Simulation summary

With HSE06, we obtain for substitutional Ge on the Bi site in Bi₆TeO₁₂ in No. 148 (16.7% Ge doping) (remark: doubtful: the cells may differ in a second way, such as a distortion that only some of them made, so their differences needn't come from the stated change) a mean distance between the dopant and its 7 nearest neighbours of 2.599 Å.